According to PBEsol, PtPdSi (F4̄3m) ((001) in-plane biaxial strain of +1.5%) has a DOS near E_F (about ±0.2 eV) of 0.410 states/eV per atom, an average Fermi velocity of 7.149 10⁵ m/s and a mean in-plane normal stress in the tension-positive convention of 2.880 GPa.